DFT results

LDA run on tetragonal RbMgH2F (P4/mmm) finished: calculated minimum vertical band gap = 1.913 eV